When gaseous C4H7O2 (SMILES [CH]1COCCO1) is calculated with ωB97M-V//ωB97X-D3(BJ) (remark: not checked against measurements), the adiabatic ionisation potential (AIP) is 6.36 eV.
We ran r2SCAN+rVV10//rev-vdW-DF2 on the reaction CH2CCH* → CHCCH* + H* on Si-terminated IrSi(011) (axes b < a < c) (remark: the same calculation in rev-vdW-DF2 missed its lab check) and found that its activation energy (Ea) relative to the adsorbed reactant state is 1.45 eV.
When the gas-phase dissociative electron attachment e⁻ + Ir(SiH3) → Ir⁻ + SiH3 is calculated with PBE0-D3(BJ)//ωB97X-D3(BJ) (remark: not checked against measurements), the thermochemical threshold Eth(0 K) is 1.61 eV.
When the gas-phase reaction AlMe2(vinyl) → AlMe2 + vinyl is calculated with r2SCAN-D4//PBE0-D3(BJ) (remark: not checked against measurements), the enthalpy of bond dissociation at 298 K is 354.1 kJ mol⁻¹.
When Si (Fd-3m) doped with 1.85 at.% substitutional Bi (9.2×10²⁰ cm⁻³) (non-SOC calculation, ordered array of neutral impurities, host at its undoped r2SCAN lattice constants) is calculated with r2SCAN meta-GGA (remark: not checked against measurements), the number of delocalised electrons contributed per dopant is 1.
We ran detailed balance with unit sticking on rev-vdW-DF2 on C6H6 adsorbed on Ir(111) (remark: this method missed its lab check on binding energies) and found that its log10 k_des(200 °C) in s⁻¹ is -6.0, its log10 k_des(300 °C) in s⁻¹ is -1.8 and its log10 k_des(400 °C) in s⁻¹ is 1.1.
When a N antisite on the O site in disilicon dinitride oxide (Si₂N₂O) in Cmc2₁ (charge 0, spin 1/2, about Cs symmetry, nucleus: Si with 1 O at 1.62 Å and 3 N at 1.72 to 1.73 Å, 3.14 Å from the atom with the most spin, mean of 2 alike) is calculated with PBEsol on HSE06 geometries, the local spin population from Voronoi analysis is 0.000 electrons.
We ran BEEF-vdW on rev-vdW-DF2 geometries on an ordered monolayer of the alcohol C18H38O (R-OH → RO* + ½ H2, R = octadecyl) on clean Mo(110) (remark: this kind of calculation missed its lab check) and found that its grafting density giving the lowest per-molecule energy (of 3.58, 4.09 and 4.77) is 3.58 molecules/nm².
When a Ga atom (bonded to 4 O; 3.10 Å from the defect) at interstitial H (charge +1; as a hydroxyl; nearest metals In at 2.5 Å, In at 2.6 Å, In at 2.8 Å, Ga at 3.1 Å and In at 3.1 Å) in a-In–Ga–Zn–O with cation ratio In:Ga:Zn = 4:1:1 is calculated with HSE06 on r2SCAN geometries (remark: such values missed their lab check; a learned potential made the glass), the ⁷¹Ga quadrupolar coupling constant C_Q is 15.9 MHz.
We ran HSE06 on r2SCAN+rVV10 geometries on antipolar orthorhombic (Pbca) HfO2 with Er on 12.5% of the cation sites and compensating vacancies on 3.12% of the O sites (stress-free, one quasi-random Hf28Er4O62 cell) (remark: not checked against measurements) and found that its relative energy with respect to the ferroelectric Pca2_1 phase is -1.6 meV per formula unit.
We ran r2SCAN meta-GGA on an O atom (bonded to 1 In and 3 Ga; 2.81 Å from the defect) at interstitial H (charge -1; as H on metal; nearest metals Ga at 1.5 Å, In at 1.9 Å, In at 3.1 Å, Ga at 3.2 Å and Ga at 3.2 Å) in amorphous indium gallium oxide with an atomic In:Ga ratio of 1:1 (remark: not checked against measurements; a learned potential made the glass; usually not the lowest form at this charge; without the cell's charged background, about 0.2 eV higher per unit of positive charge; with the core hole its sign may differ) and found that its initial-state O 1s core-level shift (CLS) from the mean O binding energy in the defect-free film is -0.02 eV and its initial-state ΔBE(O 1s) vs. the same atom without the defect is 0.01 eV.
We ran rev-vdW-DF2//r2SCAN+rVV10 on the removal of one surface atom as SF4(g) on monolayer MoS2, after replacing 5.7 S per nm² by F (1.40 nm² cell) (remark: not checked against measurements; a rebuilt layer, which a real surface needn't reach; an upper bound; its electronic state is in doubt) and found that its removal energy at the easiest site found, with any ligands taken from the surface is 12.35 eV.
When Zr on Si's site in β-Si3N4 in P63/m (net spin 0 μB at charge 0 and 1 μB at charge -1) is calculated with r2SCAN meta-GGA, the configuration coordinate displacement ΔQ for the 0/-1 transition is 1.80 amu^½ Å and the peak atomic displacement for the 0/-1 charge-state pair is 0.14 Å.
When diffusion of Se along the Σ9 (221)[11̄0] symmetric tilt grain boundary of fcc Ag is calculated with r2SCAN meta-GGA (remark: this method missed its lab check), the segregation energy referenced to the solute's lowest-energy site in bulk Ag (negative values favor segregation) is -0.33 eV.
When an O atom (bonded to 2 In and 2 Zn; 3.81 Å from the defect) at interstitial H (charge -1; as H on metal; nearest metals Zn at 1.6 Å, Zn at 1.9 Å, Zn at 2.1 Å, Zn at 2.3 Å and Zn at 3.0 Å) in amorphous In-Ga-Zn oxide (In:Ga:Zn = 2:1:3) is calculated with r2SCAN meta-GGA (remark: not checked against measurements; a learned potential made the glass; usually not the lowest form at this charge; without the cell's charged background, about 0.2 eV higher per unit of positive charge; with the core hole its sign may differ), the initial-state O 1s core-level shift (CLS) from the mean O binding energy in the defect-free film is 0.19 eV and the initial-state ΔBE(O 1s) vs. the same atom without the defect is -0.17 eV.
We ran rev-vdW-DF2 on Al(CH₂CHCH₂) on the Al/Co-terminated (110) surface of CoAl and found that its maximum Al–C bond distance in the adsorbate is 2.46 Å and its length of the longest C-C bond within the adsorbed species is 1.50 Å.
When Si at the Σ13 (320)[001] symmetric tilt grain boundary in fcc Cu (one solute atom per 0.69 nm²) is calculated with r2SCAN meta-GGA (remark: only its sign was checked against measurements), the ΔW_sep per solute atom (Rice-Wang), solute at the most stable site of either fracture surface, negative for embrittlement is -0.14 eV and the ΔW_sep (solute at its lowest-energy fracture-surface site) is -0.03 J/m2.
When a (112̄0)-cut slab of B4 (wurtzite, P63mc) AlN with 10 cationic layers and vacuum on both sides (nothing adsorbed on either face) is calculated with r2SCAN+rVV10 (remark: not checked against measurements), the cation-plane spacing d(1–2), numbered from the outermost plane, mean of top and bottom is 1.318 Å, the cation-plane spacing d(2–3), numbered from the outermost plane, mean of top and bottom is 1.611 Å, the cation-plane spacing d(3–4), numbered from the outermost plane, mean of top and bottom is 1.536 Å, the cation-plane spacing d(4–5), numbered from the outermost plane, mean of top and bottom is 1.557 Å and the cation-plane spacing d(5–6), numbered from the outermost plane, mean of top and bottom is 1.548 Å.
When the reaction Si-H* + BCl3 → Si-Cl* + BHCl2 on Si(110):H with one Si–H bond per top-layer atom (surface cell area 1.25 nm², p = 10 Pa) is calculated with transition-state theory on optB88-vdW//r2SCAN+rVV10 (remark: r2SCAN+rVV10 missed its lab check on sticking probabilities), the log10(net TOF / s⁻¹) at 150 °C, without competing reactions is -7.6, the log10(net TOF / s⁻¹) at 250 °C, without competing reactions is -6.1, the log10(net TOF / s⁻¹) at 350 °C, without competing reactions is -5.1 and the log10(net TOF / s⁻¹) at 450 °C, without competing reactions is -4.3.
We ran rev-vdW-DF2 on NH₂-covered Ru(0001) (lateral cell area: 1.02 nm²) (remark: the surface itself rearranges; at best metastable in rev-vdW-DF2; lies above a mixture of thinner and denser layers in rev-vdW-DF2) and found that its mean formation energy per adsorbate at 14.7 per nm², against NH₃(g) and H₂(g) is 0.20 eV.
When TiO₂ in the rutile structure with Gd on 2 of the Ti sites and 1 O site left vacant in 12 formula units (most stable configuration found, fully relaxed cell, P1 symmetry, parent rutile axes a ≤ b, monodomain response at 0 K and fixed strain) is calculated with DFT-LDA (remark: the same calculation in r2SCAN+rVV10 missed its lab check; the rutile cell is partly reconstructed; the rutile cell can't hold a distortion that may lower it; the cell is polar, so this may be a frozen ferroelectric's response; undoped rutile TiO2 comes out much too soft), the smallest principal value of the zero-frequency dielectric tensor is 19.9, the second-largest principal static dielectric constant is 41.4 and the maximum principal static relative permittivity is 115.
When CH₃CH₂CH₂* dissociation to CH₃CH₂CH* + H* on the (110) face of the γ phase of TiAl, Al-terminated is calculated with rev-vdW-DF2 (remark: this method missed its lab check), the activation energy (Ea) relative to the adsorbed reactant state is 0.68 eV.
When a Be dopant on a Zn site in wurtzite zinc oxide is calculated with DD-RSH-CAM, the nearest-neighbour Be–O distance, charge state +2 is 1.58 Å, the off-center displacement of Be (charge state +2) is 0.31 Å, the nearest-neighbour Be–O distance, charge state 0 is 1.70 Å and the off-center displacement of Be (charge state 0) is 0.02 Å.
We ran r2SCAN+rVV10 on the band of the antisymmetric C-H stretch of CH3 bonded to Si (mixed with the antisymmetric C-H stretch of CH3 bonded to N; 5 modes per cell) at the reacting site after the step O-H* + SiMe2(NMe2)2 → O-SiMe2(NMe2)* + HNMe2 on hydroxylated monoclinic HfO2(-111), with 2.3 terminal OH and 2.3 bridging OH per nm² (1.3 nm² cell) (remark: not checked against measurements; the product may have lower forms) and found that its absolute IR intensity A per cell (E-field perpendicular to the surface) is 14 km/mol.
When the second transition state for cleavage of the Ge–Si bond in the SiGe cluster model GeF₃-SiH₃ by OH⁻ in water (3 further explicit waters, etchant at 1 mol/L, associative path; at this point: Ge-O forms, Ge-Si breaks and H transfer) is calculated with ωB97M-V/SMD//B3LYP-D4, the Wiberg index of the scissile Ge–Si bond to the leaving group is 0.12, the IAO net charge q(Ge) of the central atom is 1.83 e, the intrinsic atomic orbital (IAO) charge of the departing silicon is -0.16 e and the Wiberg bond index of the forming Ge–O bond is 0.52.
When V_O+H+F near the interface of amorphous Al₂O₃ on amorphous InGaZnO₄ (z = 0.6 Å into amorphous Al₂O₃, with z = 0 at interface 1) is calculated with r2SCAN meta-GGA (remark: one site in one model; a lower structure may be missing; not checked against measurements), the ΔE of passivation exchanging atoms with molecular H₂ and F₂ (negative means exothermic), EF = midgap of amorphous InGaZnO₄ is -5.02 eV and the passivation reaction energy (negative if exothermic) from HF (Fermi level at mid-gap of amorphous InGaZnO4) is -2.20 eV.
We ran r2SCAN+rVV10 on a neutral Ge atom on Si's site in 4H-SiC (0001) surface with all dangling bonds capped by H (lateral cell area of 0.98 nm²) and found that its mean Ge–host bond length with Ge in the top atomic layer is 1.96 Å, its average bond length between Ge in the third atomic layer and its host neighbors is 1.96 Å and its mean length of the Ge atom's bonds to the host (in the fifth atomic layer) is 1.95 Å.
When solid Ru(C5H4Br)(C5H5) (C5H4Br has SMILES Brc1ccc[cH-]1) (molecular crystal, sp. gr. P21/m, Z(primitive) = 2) is calculated with rev-vdW-DF2 (remark: this method missed its lab check on differences between like compounds; this functional's sublimation energies depend on the pseudopotentials), the sublimation energy excluding zero-point and thermal contributions is 98.0 kJ mol⁻¹, the ΔH_sub(298 K) is 92.7 kJ mol⁻¹, the negative of the intermolecular contribution to the lattice energy (−U_inter) is 98.9 kJ mol⁻¹ and the molecular relaxation energy (gas-phase minimum minus isolated molecule at its crystal geometry) is -0.8 kJ mol⁻¹.
When the Ruddlesden-Popper phase Ba₄Sn₃O₁₀ (at zero stress) is calculated with DFT-LDA (remark: not checked against measurements), the energy relative to 3 perovskite BaSnO3 + 1 rock-salt BaO is -493.8 meV per formula unit.
When the reaction SiHCl* → SiH* + Cl* on Rh(111) is calculated with rev-vdW-DF2 (remark: not checked against measurements), the reaction energy with each species adsorbed separately is -0.50 eV.
We ran r2SCAN+rVV10 on an unsupported 5-cation-layer (111) slab cleaved from ferroelectric o-Hf₀.₅Zr₀.₅O₂ (Pca21) (c as the polar axis, Hf and Zr alternating plane by plane, 1 O removed from each face of the 45 Å² slab cell with 2 Cl added for each one) (remark: not checked against measurements; it may have no barrier to the lower form; only metastable) and found that its vacuum level difference between the polar faces (positive minus negative) is -2.21 eV and its ionisation energy minus that of the adsorbate-free film (taken from the bulk valence band edge, mean of both sides) is 0.59 eV.
We ran r2SCAN with semicore states on a Zn atom (bonded to 4 O at 1.93 to 2.07 Å) in amorphous InGaZnO₄ (a-InGaZnO₄) (quenched, defect-free, sample ID 6) (remark: such values missed their lab check; a learned potential made the glass) and found that its QCC C_Q for Zn-67 is 20.1 MHz.